| Compound | Case | Functional | Remark | E_seg vs. substitutional solute in bulk Cu (E_seg < 0: segregation favored) [eV] |
|---|---|---|---|---|
| Mg at the Σ9 (111)/(-1-15)[1-10] asymmetric tilt grain boundary in fcc Cu | substituting for Cu 1.0 Å from the boundary plane, one solute atom per 1.00 nm² | r²SCAN | this method missed its lab check | -0.36 |